gas-phase reaction In(tfac) → In + tfac, tfac: trifluoroacetylacetonato
functional: PBE0-D3(BJ)
shortest In-O distance to the leaving ligand in the reactant: 2.259 Å
longest In-O distance to the leaving ligand in the reactant: 2.265 Å
total Wiberg-Mayer bond order to the leaving ligand: 0.80
Bader charge on the leaving ligand in the reactant: -0.79 e
electronic dissociation energy to unrelaxed fragments: 452 kJ/mol

gas-phase reaction In(OAc)3 → In(OAc)2 + OAc
functional: PBE0-D3(BJ)
shortest In-O distance to the leaving ligand in the reactant: 2.193 Å
longest In-O distance to the leaving ligand in the reactant: 2.196 Å
total Wiberg-Mayer bond order to the leaving ligand: 0.73
Bader charge on the leaving ligand in the reactant: -0.66 e
electronic dissociation energy to unrelaxed fragments: 410 kJ/mol